- HfSSe (P3m1, no. 156), 2D sheet, layer number N = 1: PBE0@PBE conduction band minimum below the vacuum level 4.33 eV
- AuAlSe2 (Pmn21), sheet, 3 layers: PBEsol+D3(BJ) (remark: doubtful) conduction band minimum below the vacuum level 4.72 eV